Calculations on Al on Zr's site next to N on O's site in monoclinic ZrO2 in P21/c (charge +3, spin 1/2, on the O site with 3 Zr at a mean 2.09 Å, about C1 symmetry, nucleus: Zr with 6 O at 2.01 to 2.28 Å and 1 N at 2.86 Å, 2.86 Å from the atom with the most spin) with DD-PBE0 on HSE06 geometries yield a quadrupolar coupling constant of ⁹¹Zr of 57.2 MHz and a ∫(ρ↑ − ρ↓) dV over the atom's Voronoi cell of 0.015 electrons.